PBEsol predicts that Cs2AgCoI2Cl4 (space group C2/m) has an enthalpy of mixing ΔH_mix from the P-3m1 end members Cs2AgCoCl6 and Cs2AgCoI6 of 1.470 meV/atom.

HISS gives a neutral Vac(Hf) center (site 3 of 4) in Hf4VS9Te (space group P3m1) (45 atoms/cell) a total magnetization of the cell of 4.777 Bohr magnetons and a largest local magnetic moment (spin contribution) of 1.825 Bohr magnetons.

r2SCAN gives Fe4Co3PtNi2 (space group P4mm) a bulk modulus of 202 GPa.

HSE06 predicts that a (001) slab of bismuth indate (BiInO3) (space group Pnma) (d_slab = 8.4 Å) has a surface energy σ of 0.73 J m-2.

r2SCAN+rVV10 gives Sn2NiF6 (space group P-3) a reciprocal of the direction-averaged inverse hole effective mass of 2.985 m0 and a largest local magnetic moment (spin contribution) of 1.748 Bohr magnetons.

MS0 predicts that a neutral V(B) center (3-fold site) in cesium octahydridotriborate (CsB3H8) (space group Cmcm) (72 atoms/cell) has a total magnetization of the cell of 1 Bohr magnetons and a largest local magnetic moment (spin contribution) of 0.199 Bohr magnetons.

BLYP predicts that an In(Ca) center in dicalcium stannate (Ca2SnO4) (space group Pbam) (1 out of 8) (remark: doubtful: it includes the strain energy of another functional's geometry) has a substitution energy E_sub of 5.13 eV.

PBEsol predicts that a (100) slab of Ti2Se (space group C2/m) (d_slab = 13.7 Å) has a surface energy σ of 1.06 J m-2.

r2SCAN gives Zn6S3Se2Te (space group P3m1) a cell parameter a of 3.960 Å and a c lattice constant of 19.46 Å.

HSE06 predicts that a Si(Ga) center in IrGa4Al (space group I4/mcm) (1 out of 16) has a substitution energy E_sub of 0.05 eV.

SCAN+rVV10 gives a (11-20) slab of HfZrSbAs (space group P-6m2) (d_slab = 9.7 Å) a vacuum work function of 4.08 eV.

PBEsol gives a (110) slab of Mg3AuAg2 (space group P4/mmm) (d_slab = 9.3 Å) a surface energy σ of 0.94 J m-2.

WC gives a (11-20) slab of HgZn4SeTe4 (space group R3m) (d_slab = 6.4 Å) a calculated minimum direct energy gap of 1.720 eV.

vdW-DF2 predicts that Fe3W (space group Pm-3m) has a net spin moment of 0.49 μB per atom.

optB88-vdW predicts that Zr2Sn2PtS10 (space group P3m1) has a calculated width of the largest electronic gap close to EF of 0.500 eV and a calculated HOMO-LUMO energy gap ΔEHL of 0.500 eV.

PBEsol gives a (10-10) slab of MgZn2F6 (space group P-31m) (d_slab = 17.7 Å) a VBM depth below vacuum of 7.75 eV.

PBEsol predicts that a (311) slab of purple plague (gold dialuminide) (space group Fm-3m) (d_slab = 5.4 Å) (remark: doubtful) has an electronic DOS in a window of about ±0.2 eV centered on the Fermi energy of 0.453 states/eV per atom.

HSE03 gives hexagonal tungsten monocarbide (space group P-6m2) an electronic DOS in a window of about ±0.4 eV centered on the Fermi energy of 0.114 states/eV per atom.

PBEsol gives K substituting for Hg (site 2 of 2) in Hg2Mo2O7 (space group P-1) (1 in 8) a total magnetization of the cell of 1 Bohr magnetons and a largest local magnetic moment (spin contribution) of 0.193 Bohr magnetons.

HSE06 gives a (001) slab of scheelite-type scandium orthovanadate (space group I41/a) (d_slab = 10.5 Å) a VBM depth below vacuum of 8.93 eV.

PBEsol gives Ta substituting for Te in TeO3 (space group R-3c) (12.5% Ta) (remark: doubtful) a total magnetization of the cell of 0.387 Bohr magnetons and a largest local magnetic moment (spin contribution) of 0.020 Bohr magnetons.

MS-B86bl predicts that Se substituting for S in Y2TeS (space group P63/mmc) (1 in 8) has an electronic DOS in a window of about ±0.4 eV centered on the Fermi energy of 0.324 states/eV per atom.

SOGGA gives a neutral V(Te) center (next to 1 Ge and 2 Sn) in Sn2Ge2STe3 (space group Pm) (32 atoms/cell) a calculated width of the largest electronic gap close to EF of 0.545 eV and a calculated HOMO-LUMO energy gap ΔEHL of 0.545 eV.

HSE06+D3 gives a sheet of SiSTe (space group P21/c) (number of layers: 1) a calculated minimum direct energy gap of 3.039 eV.

HSE06 gives KVSe2 (space group P63/mmc) a calculated minimum direct energy gap of 0.377 eV.

PBEsol predicts that La2CoPtGe4 (space group Amm2) has an electronic DOS in a window of about ±0.2 eV centered on the Fermi energy of 0.494 states/eV per atom, a G_VRH of 51.66 GPa, a Young's modulus (Voigt–Reuss–Hill average) of 134.0 GPa, a νH of 0.297, a polycrystalline P-wave velocity of 4.534 km s⁻¹ and a transverse wave speed cT in a polycrystalline solid of 2.437 km s⁻¹.

LDA gives a (100) slab of TlAuI6 (space group C2/m) (d_slab = 14.4 Å) a vacuum work function of 5.71 eV.

MACE-MPA-0 (machine-learned potential) predicts that a neutral V(Mg) center in BaMgAg (space group P4/nmm) (vs. pure elements, 24 atoms/cell) has a formation enthalpy of 0.85 eV.

r2SCAN+rVV10 gives a Mn(Fe) center (site 4 of 5) in Fe5Co3B4 (space group Cm) (1 out of 15) (remark: doubtful: it includes the strain energy of another functional's geometry) a substitution energy E_sub of -0.05 eV.

HSE06 predicts that a (110) slab of Zr5Zn4Ga (space group P4/mmm) (d_slab = 6.5 Å) has an electronic DOS in a window of about ±0.2 eV centered on the Fermi energy of 0.797 states/eV per atom.

PBEsol gives the (11-20) surface of ScPtNiGa (space group P-6m2) (10.4 Å film) a vacuum work function of 4.32 eV.

MS-PBEl gives RbSr2BiO5 (space group Immm) (remark: doubtful: it includes the strain energy of another functional's geometry) an E_form of -1.85 eV atom⁻¹.